Simulation summary

When the complex formed by O-site N and O-site N in monoclinic InGaZnO4 (P2/m, no. 10) (Ga and Zn ordered in rows, charge +3, spin 1/2, on the O site with 2 Ga and 2 Zn at a mean 1.99 Å and the O site with 1 Ga and 3 In at a mean 2.15 Å, about Cs symmetry, nucleus: Zn with 3 O at 1.92 to 1.94 Å, 3.22 Å from the atom with the most spin, mean of 2 alike) is calculated with HSE (remark: the isotropic part lacks core polarization), the ⁶⁷Zn HFC tensor eigenvalue of least magnitude is 2.12 MHz, the principal component of A(⁶⁷Zn) with the second-largest absolute value is 3.17 MHz and the largest-magnitude principal value of the ⁶⁷Zn hyperfine tensor is 6.19 MHz.
When the complex formed by interstitial H and a Zn vacancy in zincite (ZnO) (charge +1, spin 1, about Cs symmetry, nucleus: Zn with 4 O at 1.94 to 2.01 Å, 2.01 Å from the atom with the most spin, mean of 2 alike, the lower in isotropic coupling's size of 2 such) is calculated with HSE (remark: the isotropic part lacks core polarization), the ⁶⁷Zn HFC tensor eigenvalue of least magnitude is -8.18 MHz, the principal component of A(⁶⁷Zn) with the second-largest absolute value is -8.96 MHz and the largest-magnitude principal value of the ⁶⁷Zn hyperfine tensor is -11.3 MHz.